DFT results

At the r2SCAN+rVV10 level, a free-standing HfO2 slab (parent phase: polar orthorhombic Pca21, orientation: (110), cation layers: 8) (polar axis c, with 3 × (O replaced by 2 F) on each face per 36 Å² cell) (remark: not checked against measurements; it may have no barrier to the lower form; only metastable; the k-mesh can miss a band edge) shows an ionisation energy (mean of both faces) of 9.96 eV, an electron affinity (mean of both faces) of 4.96 eV and a theoretical band gap (counting any surface states) of 5.01 eV.
According to one-shot HSE06 on r2SCAN+rVV10 orbitals and geometries, a free-standing (101) film of 5 cation layers cut from tetragonal (P42/nmc) ZrO2 (indexed on a 3.6 × 3.6 × 5.2 Å cell, with 1 × (O replaced by 2 Cl) on each face per 45 Å² cell) (remark: not checked against measurements; the k-mesh can miss a band edge) has an ionisation energy (mean of both faces) of 8.53 eV, an electron affinity (mean of both faces) of 3.45 eV and a theoretical band gap (counting any surface states) of 5.08 eV.
At the one-shot HSE06 on r2SCAN+rVV10 orbitals and geometries level, a free-standing Hf0.5Zr0.5O2 slab (parent phase: polar orthorhombic Pca21, orientation: (111), cation layers: 5) (polar axis c, Hf and Zr in alternate planes, with 1 × (O added as a peroxide) on each face per 45 Å² cell) (remark: not checked against measurements; the k-mesh can miss a band edge) shows an ionisation energy (polarization's positive face) of 5.95 eV, an ionisation energy (polarization's negative face) of 7.84 eV, an electron affinity (polarization's positive face) of 2.47 eV, an electron affinity (polarization's negative face) of 4.36 eV and a theoretical band gap (counting any surface states) of 3.48 eV.